First-principles data

Crystal & Space group & System & Functional & Change in total magnetization of the cell upon insertion of one P atom [μ_B] \\
\hline
Zr4SiC3 & P63/mmc & interstitial P & r2SCAN & 0.00 \\
Nb$_{3}$SiC & Cmcm & P interstitial ($\mathrm{P_{i}}$) & r2SCAN & 0.00 \\
Mo5B3 & I4/mcm & interstitial P & r2SCAN & 0.00 \\
Ni9GaB8 & Cmcm & interstitial P & r2SCAN & 0.00 \\